Ti5NbRh2 (P-4m2) | DFT-LDA (remark: doubtful: it includes the strain energy of another functional's geometry) | formation energy: -0.43 eV per atom
ScAlGa (Cmcm) | rSCAN | formation energy: -0.57 eV per atom
CaPdGa2Pb (I4mm) | RPA@r²SCAN (remark: doubtful: it includes the strain energy of another functional's geometry) | formation energy: -0.47 eV per atom
Sr2ZnIn3 (Cm) | TPSS (remark: doubtful: it includes the strain energy of another functional's geometry) | formation energy: -0.40 eV per atom